Crystal & Symmetry & Method & Lowest q = 0 optical phonon frequency ν_opt (minus sign if imaginary) [cm⁻¹] \\
\hline
Sr2LaBiO6 & R-3 & SevenNet-l3i5 (machine-learned potential) & 88.70 \\